{"formula": "FeMnNi2", "sg": "P4/mmm", "xc": "PW91", "net moment [μB/atom]": 1.87}
{"formula": "GeSi6Sn", "sg": "P-42m", "xc": "PET-OMat-S (machine-learned potential)", "lowest optical phonon at the zone centre (negative if imaginary) [cm⁻¹]": 79.75}